DFT results

Calculations on *RuO2 → *RuO + *O on CO*-precovered Ru(0001), 3.9 CO* nm⁻² (surface cell area 1.02 nm²) with RPBE//rev-vdW-DF2 (remark: this method puts whole depositions too far uphill) yield a surface reaction energy ΔE, each adsorbate in its own cell of -0.18 eV.
With rev-vdW-DF2, we obtain for the reaction BHBr2* → BHBr* + Br* on Mo(110) (remark: not checked against measurements) a surface reaction energy ΔE, each adsorbate in its own cell of -1.13 eV.